First-principles data

Crystal & Symmetry & Case & Functional & Result \\
\hline
Sn$_{3}$CuO$_{4}$ & No. 99 & (100) biaxial strain, ε = -1.6% & PBE+D3(BJ) & unit cell dimension c 4.562 Å; D$_{calc}$ 6.091 g/cm^3; mean NN distance 2.059 Å; smallest first-neighbour distance of copper 1.956 Å; longest Cu–neighbour distance in the first coordination sphere 1.956 Å; ε$_{zz}$ (z normal to the (100) plane) 0.343 % \\
SnGe$_{2}$O$_{6}$ & No. 21 & - & PBE & electron band mass 0.39 m0 \\